Computed values

Within PBEsol, Cu randomly substituted for Ni in AlNi in Pm-3m (6.1 per 100 lattice sites, or 12% of the Ni sites) is found to have a smallest nearest-neighbour separation between copper atoms of 2.84 Å, a d_min(Cu–Ni) of 2.82 Å, a d_min(Cu–Al) of 2.48 Å, a smallest nearest-neighbour separation between nickel atoms of 2.82 Å, a d_min(Ni–Al) of 2.44 Å and a smallest nearest-neighbour separation between aluminum atoms of 2.79 Å.